Cd3PBrI2 (Pm), +1.5% uniaxial strain along [010]; HSE06; calculated smallest valence-to-conduction band gap at the same k-point: 2.138 eV
CdTiBr6 (R-3); r²SCAN+rVV10; calculated smallest valence-to-conduction band gap at the same k-point: 1.598 eV